DFT results

Task: estimate the PW6B95-D3(BJ)//ωB97X-D3(BJ) result for the gas-phase abstraction pathway from Ta(CH₃)₃Cl₂ + SiH₃ to Ta(CH₃)₃Cl + SiH₃Cl (remark: the same calculation in ωB97M-V missed its lab check on transition metals' reaction enthalpies; strong spin-orbit coupling is left out).
Answer: reaction enthalpy at 298 K -29.7 kJ/mol

Q: What does r²SCAN-D4//ωB97X-D3(BJ) give for TiCl₄ + CH₃CH(CH₃)OH → Ti(CH₃CH(CH₃)O)Cl₃ + HCl (protonolysis, gas phase) (remark: the same calculation in ωB97M-V missed its lab check on transition metals' reaction enthalpies)?
A: The reaction enthalpy at 298 K is -23.9 kJ/mol.

Q: What does PBE0-D3(BJ)//ωB97X-D3(BJ) give for the gas-phase reaction CH3CH2OH + Si(NH2)(OSiH3)3 → NH3 + Si(OSiH3)3(OCH2CH3) (second reactant: a molecular model of an amino group on oxide; surface modeled: silicon oxynitride) (remark: not checked against measurements)?
A: The reaction enthalpy at 298 K is -46.8 kJ/mol.

Task: estimate the ωB97M-V//PBE0-D3(BJ) result for the gas-phase reaction ZrCp2Cl2 + HF → ZrCp2FCl + HCl (remark: not checked against measurements).
Answer: reaction enthalpy at 298 K -10.4 kJ/mol, Gibbs energy of reaction at 298 K and 1 bar -14 kJ/mol, Gibbs energy of reaction at 500 K and 1 bar -17 kJ/mol and Gibbs energy of reaction at 700 K and 1 bar -19 kJ/mol

Task: estimate the CCSD(T)//PBE0-D3(BJ) result for the gas-phase reaction CH3N(CH3)CHCH2 → CH3NCHCH2 + CH3.
Answer: reaction enthalpy at 298 K 285.1 kJ/mol

Q: What does r²SCAN-D4//PBE0-D3(BJ) give for the gas-phase reaction SiCl3N(C(CH3)(NCH(CH3)2))(CH(CH3)2) → SiCl3NHCH(CH3)2 + CH3CH(CH3)NCCH2 (remark: not checked against measurements)?
A: The reaction enthalpy at 298 K is 134.1 kJ/mol.

Task: estimate the ωB97M-V//ωB97X-D3(BJ) result for the vapor-phase ligand metathesis of ZrCl₄ with SiH₂Cl₂ giving ZrHCl₃ and SiHCl₃ (remark: not checked against measurements).
Answer: reaction enthalpy at 298 K 99.9 kJ/mol, Gibbs energy of reaction at 100 °C and 1 bar 96.3 kJ/mol, Gibbs energy of reaction at 200 °C and 1 bar 95.0 kJ/mol, Gibbs energy of reaction at 300 °C and 1 bar 93.5 kJ/mol and Gibbs energy of reaction at 400 °C and 1 bar 92.0 kJ/mol

Task: estimate the ωB97M-V//PBE0-D3(BJ) result for the gas-phase reaction BH2(NHtBu) → BH2(NH2) + Me2C=CH2 (remark: not checked against measurements).
Answer: reaction enthalpy at 298 K 67.2 kJ/mol, Gibbs energy of reaction at 298 K and 1 bar 16 kJ/mol, Gibbs energy of reaction at 500 K and 1 bar -19 kJ/mol and Gibbs energy of reaction at 700 K and 1 bar -53 kJ/mol

Task: estimate the PBE0-D3(BJ)//ωB97X-D3(BJ) result for the gas-phase reaction MoOF4 + SiF(OH)(OSiH3)2 → MoO(OSiF(OSiH3)2)F3 + HF (second reactant: a molecular model of a silanol beside a fluoride; surface modeled: silica) (remark: not checked against measurements; the new group bends back onto the metal, which a surface may not allow).
Answer: reaction enthalpy at 298 K -5.1 kJ/mol

Q: What does r²SCAN-D4//PBE0-D3(BJ) give for the gas-phase reaction Ga(iPr)3 + NH3 → Ga(iPr)2(NH2) + C3H8 (remark: not checked against measurements)?
A: The reaction enthalpy at 298 K is -78.9 kJ/mol.

Task: estimate the ωB97M-V//PBE0-D3(BJ) result for the gas-phase reaction ZnMe2 + H2O → ZnMe(OH) + CH4 (remark: not checked against measurements).
Answer: reaction enthalpy at 298 K -62.3 kJ/mol, Gibbs energy of reaction at 298 K and 1 bar -63 kJ/mol, Gibbs energy of reaction at 500 K and 1 bar -63 kJ/mol and Gibbs energy of reaction at 700 K and 1 bar -63 kJ/mol

Q: What does r²SCAN-D4//ωB97X-D3(BJ) give for the vapor-phase ligand metathesis of NbBr₅ with Al(CH₃)₂Cl giving NbBr₄Cl and Al(CH₃)₂Br (remark: not checked against measurements)?
A: The reaction enthalpy at 298 K is 0.4 kJ/mol.

Q: What does optB88-vdW//PBE0-D3(BJ) give for the gas-phase reaction TaCp(CO)4 → Ta(CO)4 + Cp (remark: not checked against measurements)?
A: The reaction enthalpy at 298 K is 474.2 kJ/mol.

Q: What does r²SCAN-D4//ωB97X-D3(BJ) give for the gas-phase ligand exchange Ir(hfac)(CO)2 + AlH3 → IrH(CO)2 + AlH2(hfac) (hfac: hexafluoroacetylacetonate) (remark: not checked against measurements)?
A: The reaction enthalpy at 298 K is -57.4 kJ/mol.

Q: What does CCSD(T)//ωB97X-D3(BJ) give for gas-phase silyl group transfer between SnCl₂ and Si₂H₆ producing Sn(SiH₃)Cl and SiH₃Cl (remark: not checked against measurements)?
A: The reaction enthalpy at 298 K is 45.2 kJ/mol.

Q: What does optB88-vdW//PBE0-D3(BJ) give for the gas-phase reaction Al(C2H5)2Cp → Al(C2H5)2 + Cp (remark: not checked against measurements)?
A: The reaction enthalpy at 298 K is 310.5 kJ/mol.

Task: estimate the optB88-vdW//PBE0-D3(BJ) result for the gas-phase reaction Ru(CH2CHCH2)2(cod) → Ru(cyclo[CH2CH2CHCHCH2CHCHCH])(CH2CHCH2) + CH3CHCH2 (cod: 1,5-cyclooctadiene) (remark: not checked against measurements).
Answer: reaction enthalpy at 298 K 123.1 kJ/mol

Q: What does ωB97M-V//PBE0-D3(BJ) give for the gas-phase reaction Ge(NMe2)2 → GeH(NMe2) + MeN=CH2 (remark: not checked against measurements)?
A: The reaction enthalpy at 298 K is 137.2 kJ/mol, the Gibbs energy of reaction at 298 K and 1 bar is 86 kJ/mol, the Gibbs energy of reaction at 500 K and 1 bar is 50 kJ/mol and the Gibbs energy of reaction at 700 K and 1 bar is 15 kJ/mol.

Q: What does ωB97M-V//ωB97X-D3(BJ) give for the gas-phase reaction MoO2Br2 + Si(OH)(CH3)(OSiH3)2 → MoO(OSi(CH3)(OSiH3)2)(OH)Br2 (second reactant: a molecular model of a silanol beside a methyl; surface modeled: a low-k organosilicate) (remark: not checked against measurements; the new group bends back onto the metal, which a surface may not allow)?
A: The reaction enthalpy at 298 K is -30.0 kJ/mol, the Gibbs energy of reaction at 100 °C and 1 bar is 51.6 kJ/mol, the Gibbs energy of reaction at 200 °C and 1 bar is 73.4 kJ/mol, the Gibbs energy of reaction at 300 °C and 1 bar is 95.0 kJ/mol and the Gibbs energy of reaction at 400 °C and 1 bar is 116.3 kJ/mol.

Task: estimate the r²SCAN-D4//PBE0-D3(BJ) result for the gas-phase reaction SiH3(NSi2H6) + NH3 → SiH2(NH2)(NSi2H6) + H2 (NSi2H6: disilylamido).
Answer: reaction enthalpy at 298 K -57.3 kJ/mol

Q: What does PBE0-D3(BJ) give for the gas-phase reaction SiClI3 → SiClI2 + I?
A: The reaction enthalpy at 298 K is 271.9 kJ/mol and the reaction entropy at 298 K and 1 bar is 150 J/(mol K).

Task: estimate the ωB97M-V//PBE0-D3(BJ) result for the gas-phase reaction NbF5 + NH3 → NbF4(NH2) + HF (remark: not checked against measurements).
Answer: reaction enthalpy at 298 K 55.0 kJ/mol, Gibbs energy of reaction at 298 K and 1 bar 55 kJ/mol, Gibbs energy of reaction at 500 K and 1 bar 54 kJ/mol and Gibbs energy of reaction at 700 K and 1 bar 52 kJ/mol

Task: estimate the RPBE//PBE0-D3(BJ) result for the gas-phase reaction Al(iPr-amd)(CH3)2 → Al(iPr-amd)(CH3) + CH3 (iPr-amd: N,N'-diisopropylacetamidinate) (remark: not checked against measurements).
Answer: reaction enthalpy at 298 K 312.7 kJ/mol

Task: estimate the PBE0-D3(BJ)//ωB97X-D3(BJ) result for the gas-phase protolysis AlH(CH3)2 + CH3OH → AlH(CH3O)(CH3) + CH4.
Answer: reaction enthalpy at 298 K -139.2 kJ/mol